Computed values

We ran HSE on tetragonal GeLaPd (I4<sub>1</sub>md) and found that its D(E) averaged from about 0.2 eV below to about 0.2 eV above E<sub>F</sub> is 0.464 states/eV per atom.
We ran r²SCAN on monoclinic MgPb<sub>2</sub>SnTe<sub>4</sub> (C2/m) and found that its effective mass of electrons is 0.21 m_e.
When In2GaAlP4 (Pm) (-1% uniaxial strain along [010]) is calculated with GGA-PBEsol, the E(ε) − E(0) is 0.746 meV atom⁻¹ and the uniaxial stress (tension positive) is -1.053 GPa.
We ran GGA-PBEsol on triclinic Ge<sub>3</sub>O<sub>8</sub>Si (P1) and found that its average volume per atom is 16 Å^3/atom.
When orthorhombic Si<sub>3</sub>Y<sub>2</sub> (Fdd2) is calculated with rSCAN, the D(E) averaged from about 0.2 eV below to about 0.2 eV above E<sub>F</sub> is 0.387 states/eV per atom.
We ran GGA-PBEsol on GaSbO4 (P21/c) and found that its bulk modulus K is 188 GPa.
We ran GGA-PBEsol on CuSc2InN (P4/mmm) (remark: doubtful) and found that its orientationally averaged unscreened plasma frequency is 4.388 eV, its c-axis Drude plasma frequency is 4.073 eV and its ρλ figure of merit for c-axis transport is 14.05 10⁻¹⁶ Ω m².
We ran r2SCAN+SOC on In4Sb3Se (Pmm2) and found that its average volume per atom is 28 Å^3/atom.
When trigonal As<sub>2</sub>NaRbZn<sub>2</sub> (P-3m1) is calculated with evGW0@PBEsol, the calculated direct gap E<sub>g</sub>,dir is 1.018 eV.
When hexagonal AgAl<sub>2</sub>CuO<sub>4</sub> (P-6m2) ((1+1) SL) is calculated with r²SCAN, the ΔH<sub>f</sub> is -2.3 eV/atom.
When orthorhombic scandium oxide (Immm) is calculated with HSE, the calculated direct gap E<sub>g</sub>,dir is 5.062 eV. When Sc2O3 (Ia-3) is measured, the band gap is 5.7 eV.
We ran B1WC on trigonal STe<sub>3</sub>W<sub>2</sub> (P-3m1) and found that its calculated energy gap is 0.6 eV.
When fluorite-type SrCl2 (Fm-3m) (-2.4% uniaxial strain along [110], other dimensions held) is calculated with HSE06+D3 (remark: without LO-TO splitting), the maximum zone-center phonon frequency (no LO-TO splitting) is 192 1/cm.
When Ir2CuZn3 (Cmmm) is calculated with SCAN (remark: doubtful: it includes the strain energy of another functional's geometry), the ΔH<sub>f</sub> is -0.2 eV/atom.
We ran HSE on Ba2SrSeO6 (Fm-3m) and found that its calculated energy gap is 4.8 eV.
We ran HISS on Ca2Sb (P4/nmm) and found that its calculated energy gap is 0.0 eV.